Computed values

hybrid DFT (HSE06) gives Au5S2Br (Cmme, No. 67) a computed energy band gap of 1.78 eV.

DFT (r2SCAN) predicts that CsCl2 (P42/nmc, No. 137) has a computed energy band gap of 1.76 eV.

hybrid DFT (HSE06) gives SrCdSb2 (P21/m, No. 11) a computed energy band gap of 0.00 eV.

hybrid DFT (HSE06) predicts that BaHgF4 (I4/mcm, No. 140) has a computed energy band gap of 4.31 eV.

hybrid DFT (HSE06) predicts that Cs6AuSbTe (P-6, No. 174) has a computed energy band gap of 0.89 eV.

Measurements on Cs2O (R-3m) find a band gap of 2.1 eV (n-type, approximate). vdW-DF3-opt2 predicts that anti-CdCl2-type Cs2O has a computed energy band gap of 1.07 eV.

r²SCAN+U gives Li2CuCo2O6 (C2/m, No. 12) a computed energy band gap of 0.54 eV.

DFT (r2SCAN) predicts that Ca2(CN2)F2 (P-3m1, No. 164) has a computed energy band gap of 4.54 eV.

DD-r²SCANH with spin-orbit coupling predicts that Lu2TeO6 (P21212, No. 18) has a computed energy band gap of 6.35 eV.

DFT (r2SCAN) predicts that Li2ZnAl2S5 (C2, No. 5) has a computed energy band gap of 3.92 eV.

hybrid DFT (HSE06) gives MgSiF6 (Fm-3m) a computed energy band gap of 10.02 eV.

hybrid DFT (HSE06) gives SrV2O6 (Cmce, No. 64) a computed energy band gap of 4.59 eV.